First-principles data

r²SCAN on HSE06 geometries predicts that Sc on Hf's site next to W on Hf's site in monoclinic HfO2 in P21/c (charge +2, spin 1/2, about C1 symmetry, nucleus: Hf with 7 O at 2.03 to 2.20 Å, 2.14 Å from the atom with the most spin) (remark: the isotropic part lacks core polarization) has an isotropic component of the ¹⁷⁷Hf hyperfine tensor of -18.0 MHz and an axial part (A∥ − A_iso)/2 of the ¹⁷⁷Hf hyperfine tensor of -0.70 MHz.